1. zinc-blende GaN (space group F-43m): PET-OMAD-S (machine-learned potential) max. Γ phonon freq. (computed cell) 656.2 cm^-1
2. half-Heusler TaRuSb: PBEsol enthalpy of formation -0.36 eV atom⁻¹